Calculated properties

crystal & symmetry & functional & result \\
\hline
Sn₂In₃RuSc₃ & P6̄2m, No. 189 & r2SCAN & imaginary dielectric function ε_2 (interband only) at 3 eV 22; imaginary dielectric function ε_2 (interband only) at 5 eV 9.1 \\
NbPt5Cu & P4/mmm & r2SCAN & imaginary dielectric function ε_2 (interband only) at 3 eV 31; imaginary dielectric function ε_2 (interband only) at 5 eV 6.8 \\
Al₄GaAg & P2/c, No. 13 & r2SCAN & imaginary dielectric function ε_2 (interband only) at 3 eV 8.0; imaginary dielectric function ε_2 (interband only) at 5 eV 1.8 \\
La5In2Ge & Pbam & r2SCAN & imaginary dielectric function ε_2 (interband only) at 3 eV 12; imaginary dielectric function ε_2 (interband only) at 5 eV 6.1 \\
Nb₄SrO₆ & P4/mmm, No. 123 & r2SCAN & imaginary dielectric function ε_2 (interband only) at 3 eV 11; imaginary dielectric function ε_2 (interband only) at 5 eV 6.2 \\
Bi₃Pd₁₂Y & P4/mmm, No. 123 & r2SCAN & imaginary dielectric function ε_2 (interband only) at 0.5 eV 61; imaginary dielectric function ε_2 (interband only) at 0.75 eV 56; imaginary dielectric function ε_2 (interband only) at 1 eV 36; imaginary dielectric function ε_2 (interband only) at 1.25 eV 30; imaginary dielectric function ε_2 (interband only) at 1.5 eV 26; imaginary dielectric function ε_2 (interband only) at 2 eV 31 \\
AuPrGe & P6₃mc, No. 186 & r2SCAN & imaginary dielectric function ε_2 (interband only) at 0.5 eV 12; imaginary dielectric function ε_2 (interband only) at 0.75 eV 6.9; imaginary dielectric function ε_2 (interband only) at 1 eV 15; imaginary dielectric function ε_2 (interband only) at 1.25 eV 57; imaginary dielectric function ε_2 (interband only) at 1.5 eV 33; imaginary dielectric function ε_2 (interband only) at 2 eV 18 \\
InPd₂Mg & P4/mmm, No. 123 & r2SCAN & imaginary dielectric function ε_2 (interband only) at 3 eV 6.9; imaginary dielectric function ε_2 (interband only) at 5 eV 5.6 \\
Al₃NiNb₃Si₂ & P6̄2m, No. 189 & r2SCAN & imaginary dielectric function ε_2 (interband only) at 3 eV 17; imaginary dielectric function ε_2 (interband only) at 5 eV 15 \\
Ir₃RuLa₂As₄ & P4̄m2, No. 115 & r2SCAN & imaginary dielectric function ε_2 (interband only) at 0.5 eV 41; imaginary dielectric function ε_2 (interband only) at 0.75 eV 24; imaginary dielectric function ε_2 (interband only) at 1 eV 22; imaginary dielectric function ε_2 (interband only) at 1.25 eV 21; imaginary dielectric function ε_2 (interband only) at 1.5 eV 20; imaginary dielectric function ε_2 (interband only) at 2 eV 16 \\
Cu₂IrLa₈ & C2/m, No. 12 & r2SCAN & imaginary dielectric function ε_2 (interband only) at 3 eV 11; imaginary dielectric function ε_2 (interband only) at 5 eV 5.6 \\
Ta2AuAl3 & P63/mmc & r2SCAN & imaginary dielectric function ε_2 (interband only) at 0.5 eV 46; imaginary dielectric function ε_2 (interband only) at 0.75 eV 45; imaginary dielectric function ε_2 (interband only) at 1 eV 35; imaginary dielectric function ε_2 (interband only) at 1.25 eV 31; imaginary dielectric function ε_2 (interband only) at 1.5 eV 22; imaginary dielectric function ε_2 (interband only) at 2 eV 23 \\
Mo₅V₆Ta & Cmmm, No. 65 & r2SCAN & imaginary dielectric function ε_2 (interband only) at 0.5 eV 84; imaginary dielectric function ε_2 (interband only) at 0.75 eV 38; imaginary dielectric function ε_2 (interband only) at 1 eV 28; imaginary dielectric function ε_2 (interband only) at 1.25 eV 26; imaginary dielectric function ε_2 (interband only) at 1.5 eV 27; imaginary dielectric function ε_2 (interband only) at 2 eV 28 \\
Pd6CuSb & C2/m & r2SCAN & imaginary dielectric function ε_2 (interband only) at 0.5 eV 76; imaginary dielectric function ε_2 (interband only) at 0.75 eV 52; imaginary dielectric function ε_2 (interband only) at 1 eV 44; imaginary dielectric function ε_2 (interband only) at 1.25 eV 34; imaginary dielectric function ε_2 (interband only) at 1.5 eV 31; imaginary dielectric function ε_2 (interband only) at 2 eV 19 \\
Al₆CoSi₂ & P6̄2m, No. 189 & r2SCAN & imaginary dielectric function ε_2 (interband only) at 0.5 eV 34; imaginary dielectric function ε_2 (interband only) at 0.75 eV 47; imaginary dielectric function ε_2 (interband only) at 1 eV 32; imaginary dielectric function ε_2 (interband only) at 1.25 eV 24; imaginary dielectric function ε_2 (interband only) at 1.5 eV 34; imaginary dielectric function ε_2 (interband only) at 2 eV 41 \\
ZrY₄Sb₅ & I4/mmm, No. 139 & r2SCAN+rVV10 & imaginary dielectric function ε_2 (interband only) at 3 eV 12; imaginary dielectric function ε_2 (interband only) at 5 eV 10 \\
BiBaO₃ & Imma, No. 74 & r2SCAN & imaginary dielectric function ε_2 (interband only) at 0.5 eV 0.07; imaginary dielectric function ε_2 (interband only) at 0.75 eV 0.03; imaginary dielectric function ε_2 (interband only) at 1 eV 0.03; imaginary dielectric function ε_2 (interband only) at 1.25 eV 0.04; imaginary dielectric function ε_2 (interband only) at 1.5 eV 0.04; imaginary dielectric function ε_2 (interband only) at 2 eV 0.08 \\
GaNb₄Si & P4/mcc, No. 124 & r2SCAN & imaginary dielectric function ε_2 (interband only) at 0.5 eV 54; imaginary dielectric function ε_2 (interband only) at 0.75 eV 39; imaginary dielectric function ε_2 (interband only) at 1 eV 36; imaginary dielectric function ε_2 (interband only) at 1.25 eV 34; imaginary dielectric function ε_2 (interband only) at 1.5 eV 33; imaginary dielectric function ε_2 (interband only) at 2 eV 25 \\
Ga₂Ag₉Mg & P4/mmm, No. 123 & r2SCAN & imaginary dielectric function ε_2 (interband only) at 3 eV 6.3; imaginary dielectric function ε_2 (interband only) at 5 eV 3.8 \\
Sn₄In₃AuBa₂ & P4̄m2, No. 115 & r2SCAN & imaginary dielectric function ε_2 (interband only) at 3 eV 16; imaginary dielectric function ε_2 (interband only) at 5 eV 4.9 \\
TiMn3Co4 & Im-3m & r2SCAN & imaginary dielectric function ε_2 (interband only) at 0.5 eV 22; imaginary dielectric function ε_2 (interband only) at 0.75 eV 22; imaginary dielectric function ε_2 (interband only) at 1 eV 22; imaginary dielectric function ε_2 (interband only) at 1.25 eV 17; imaginary dielectric function ε_2 (interband only) at 1.5 eV 15; imaginary dielectric function ε_2 (interband only) at 2 eV 17 \\
Pd2Si & P-62m & r2SCAN & imaginary dielectric function ε_2 (interband only) at 0.5 eV 13; imaginary dielectric function ε_2 (interband only) at 0.75 eV 22; imaginary dielectric function ε_2 (interband only) at 1 eV 16; imaginary dielectric function ε_2 (interband only) at 1.25 eV 18; imaginary dielectric function ε_2 (interband only) at 1.5 eV 23; imaginary dielectric function ε_2 (interband only) at 2 eV 20 \\
Sn₄CuPt₃Ba₂ & P4̄m2, No. 115 & r2SCAN & imaginary dielectric function ε_2 (interband only) at 3 eV 6.6; imaginary dielectric function ε_2 (interband only) at 5 eV 8.1 \\
Au₂PdCa₅ & Pbam, No. 55 & r2SCAN & imaginary dielectric function ε_2 (interband only) at 3 eV 3.0; imaginary dielectric function ε_2 (interband only) at 5 eV 4.1 \\
Ga₈CoSc₂ & P4/mmm, No. 123 & r2SCAN & imaginary dielectric function ε_2 (interband only) at 3 eV 19; imaginary dielectric function ε_2 (interband only) at 5 eV 8.9 \\
Al₂Au₄Ag₅ & P2/m, No. 10 & r2SCAN & imaginary dielectric function ε_2 (interband only) at 3 eV 7.0; imaginary dielectric function ε_2 (interband only) at 5 eV 3.7 \\
AuPdTi₂ & P4/mmm, No. 123 & r2SCAN & imaginary dielectric function ε_2 (interband only) at 3 eV 12; imaginary dielectric function ε_2 (interband only) at 5 eV 11 \\
Mg2Hf2Rh3 & R-3m & r2SCAN & imaginary dielectric function ε_2 (interband only) at 0.5 eV 63; imaginary dielectric function ε_2 (interband only) at 0.75 eV 42; imaginary dielectric function ε_2 (interband only) at 1 eV 26; imaginary dielectric function ε_2 (interband only) at 1.25 eV 20; imaginary dielectric function ε_2 (interband only) at 1.5 eV 19; imaginary dielectric function ε_2 (interband only) at 2 eV 19 \\
WNb₇ & I4/mmm, No. 139 & r2SCAN & imaginary dielectric function ε_2 (interband only) at 0.5 eV 45; imaginary dielectric function ε_2 (interband only) at 0.75 eV 13; imaginary dielectric function ε_2 (interband only) at 1 eV 9.0; imaginary dielectric function ε_2 (interband only) at 1.25 eV 11; imaginary dielectric function ε_2 (interband only) at 1.5 eV 15; imaginary dielectric function ε_2 (interband only) at 2 eV 20 \\
TiCo2Pd & P4/mmm & r2SCAN & imaginary dielectric function ε_2 (interband only) at 3 eV 20; imaginary dielectric function ε_2 (interband only) at 5 eV 6.4 \\
TiScSi & P6̄2m, No. 189 & r2SCAN & imaginary dielectric function ε_2 (interband only) at 0.5 eV 56; imaginary dielectric function ε_2 (interband only) at 0.75 eV 35; imaginary dielectric function ε_2 (interband only) at 1 eV 29; imaginary dielectric function ε_2 (interband only) at 1.25 eV 25; imaginary dielectric function ε_2 (interband only) at 1.5 eV 20; imaginary dielectric function ε_2 (interband only) at 2 eV 16 \\
ZnAu₄Sr & C2/m, No. 12 & r2SCAN & imaginary dielectric function ε_2 (interband only) at 3 eV 5.6; imaginary dielectric function ε_2 (interband only) at 5 eV 4.7 \\